First-principles data

1. Hf2 S6 Zr1, 2D sheet: PBEsol average nearest-neighbour interatomic distance 2.532 Å, vertical distance between the top and bottom atoms 2.893 Å, a 6.251 Å, average distance from S to its 3 nearest neighbors 2.537 Å
2. molybdenum phosphide (space group No. 194), (10-10)-oriented surface, 11.1 Å thick film: PBEsol average nearest-neighbour interatomic distance 2.388 Å, z_max − z_min of the slab's atomic positions 10.22 Å, shortest interatomic distance 2.297 Å
3. Ge1 O4 Pb1 (space group No. 65), (010)-oriented surface, 13.7 Å thick film: PBE E_vac − E_CBM 7.31 eV
4. vacancy-ordered double perovskite rubidium hexachlorotitanate (space group No. 225), (111)-oriented surface, 22.8 Å thick film: PBEsol average nearest-neighbour interatomic distance 2.586 Å, z_max − z_min of the slab's atomic positions 19.95 Å, shortest interatomic distance 2.325 Å
5. ordered In0.5Al0.5P0.5Sb0.5 (space group No. 160), S_P, 25% S doping: r2SCAN calculated energy gap between occupied and unoccupied states 0.000 eV
6. wurtzite cadmium sulfide (space group No. 186), (10-10)-oriented surface, 18.1 Å thick film: r2SCAN (remark: doubtful: it includes the strain energy of another functional's geometry) γ_surf 0.42 J m⁻²
7. ordered AlTe0.5Se0.5 (space group No. 160), Al_i^{0}, calculated in a cell of 28 atoms: PBE+D3(BJ) maximum host-atom displacement 0.333 Å
8. Hf3 Se8 V1 (space group No. 12), 2D sheet, thickness 1 layer: PBE+rVV10L (remark: doubtful) vacuum work function 5.25 eV
9. ordered PbSe0.2Te0.8 (space group No. 166): PBEsol B_0 46 GPa
10. Al2 Ga3 In1 N6 (space group No. 156), Va_Al^{0} (site 1 of 2), 36-atom cell, chemical potentials of the pure elements: PET-OMat-S (machine-learned potential) energy of formation 8.54 eV
11. Nb1 S1 Se1, 2D sheet: PBEsol a 3.358 Å, vertical distance between the top and bottom atoms 3.226 Å
12. ordered SnSSe0.5Te0.5, 2D sheet: LAK (remark: doubtful) ionization potential (IP) 5.11 eV
13. ordered Zn0.5Cd0.5SiO3 (space group No. 8): PBEsol average distance from Zn to its 4 nearest neighbors 1.951 Å, average distance from Cd to its 4 nearest neighbors 2.209 Å
14. S1 Se5 Sn2 V1, 2D sheet: PBEsol (remark: doubtful) vacuum work function 5.78 eV
15. GeSc2Te4 (space group I-4m2), (100) surface, 5.9 Å film: PET-OMat-S (machine-learned potential) γ_surf 0.13 J m⁻²
16. ordered Cs0.5Rb0.5SbO3 (space group No. 225), Ba_Rb, 1/4 substitution: r2SCAN DOS near E_F (about ±0.4 eV) 0.031 states/eV per atom
17. silicon carbide (space group No. 6): TPSS DOS near E_F (about ±0.4 eV) 0.100 states/eV per atom
18. Ag1 Al2 Cu1 (space group No. 8): PET-OMAD-S (machine-learned potential) volume per atom 14.7 A^3/atom
19. ordered TiNCl0.75Br0.25 (space group No. 42), 2D sheet, 2-layer-thick film: vdW-DF2 energy of cleavage 0.30 J m⁻²
20. Co1 In2 Li3 O6 (space group No. 12): PBEsol (remark: doubtful) static ε_r 18.2
21. S1 Se5 Sn3 (space group No. 146), 2D sheet, thickness 1 layer: PET-MAD-S 1.6+D3(BJ) (machine-learned potential) enthalpy of formation -0.38 eV/atom
22. ordered Sn0.5Si0.5O2 (space group No. 14), (010)-oriented surface, 9.1 Å thick film: rigid-ion Morse (force field) γ_surf 1.64 J m⁻²
23. Al1 In2 P3 (space group No. 164), (10-10)-oriented surface, 13.2 Å thick film: PET-OMAD-S (machine-learned potential) γ_surf 0.75 J m⁻²
24. Al4N3As (space group Amm2): PET-OMat-S (machine-learned potential) volume per atom 13.3 A^3/atom